Computed values

## F diffusion along the Σ9 (114)[1-10] symmetric tilt grain boundary in fcc Rh
RPBE results
remark: the same calculation in r2SCAN missed its lab check
ΔE$_{seg}$ (reference: most stable solute site in bulk Rh, negative = segregation favored): -0.77 eV